At the PBEsol+D3(BJ) level, boron incorporated on the silicon sublattice (BSi) (site 4 of 4) in triclinic silica [P1] (site fraction 1/8) shows a cell spin magnetic moment of 1 μ_B and a max. atomic spin moment ms of 0.456 μ_B.
At the MS2 level, a neutral aluminum antisite on the arsenic site (AlAs) in wurtzite aluminum arsenide (36 atoms/cell) shows a cell spin magnetic moment of 2 μ_B and a max. atomic spin moment ms of 0.200 μ_B.
According to PBE+U, N substituting for O (2-fold site) in LaCu2InO4 [C2/m] (under +2% of biaxial strain in the (001) plane (on the ordered crystal's own axes), 25% N) has a cell spin magnetic moment of 1 μ_B and a max. atomic spin moment ms of 0.377 μ_B.
At the DFT (r2SCAN) level, indium incorporated on the germanium sublattice (InGe) (site 3 of 5) in monoclinic ordered Ge2.5Si0.5N4 [Pm] (In doping level: 10%) shows a cell spin magnetic moment of 1 μ_B and a max. atomic spin moment ms of 0.397 μ_B.
At the DFT (LDA) level, the neutral gallium vacancy (VGa) (6-fold site) in rhombohedral AlGaO3 [R3] (40 atoms/cell) shows a cell spin magnetic moment of 3 μ_B and a max. atomic spin moment ms of 0.323 μ_B.
At the r2SCAN+D3(BJ)-ATM level, W substituting for Nb in K2TaNbO6 [P4/mmm] (1 in 4) (remark: doubtful) shows a cell spin magnetic moment of 0.260 μ_B and a max. atomic spin moment ms of 0.039 μ_B.
According to DFT (r2SCAN), a neutral native manganese interstitial (Mn_i) in orthorhombic manganese sulfide [Cmc21] (32 atoms/cell) has a cell spin magnetic moment of 3 μ_B and a max. atomic spin moment ms of 4.088 μ_B.
At the DFT (LDA) level, the neutral phosphorus vacancy (VP) (site 2 of 4) in triclinic Al5GaP4Sb2 [P1] (24 atoms/cell) (remark: doubtful: the moment doesn't fit the electron count, so bands are partly filled on this k-mesh) shows a cell spin magnetic moment of 0.778 μ_B and a max. atomic spin moment ms of 0.256 μ_B.
According to DFT-PBEsol, the neutral scandium vacancy (VSc) in monoclinic O3ScY [C2/m] (30 atoms/cell) has a cell spin magnetic moment of 1 μ_B and a max. atomic spin moment ms of 0.420 μ_B.
At the DFT-PBEsol level, nitrogen incorporated on the oxygen sublattice (NO) in monoclinic CdH2I3ORb [Cc] (site fraction 1/4) shows a cell spin magnetic moment of 1 μ_B.
At the DFT-PBEsol level, fluorine incorporated on the oxygen sublattice (F_O) (site 1 of 10) in monoclinic O10Ta3V [Pm] (F doping level: 10%) shows a cell spin magnetic moment of 0.944 μ_B.
According to RPBE, a neutral Ge vacancy (site 8 of 8) in Ge2Si [P3m1] (36-atom cell) (remark: doubtful) has a cell spin magnetic moment of 0.141 μ_B and a max. atomic spin moment ms of 0.025 μ_B.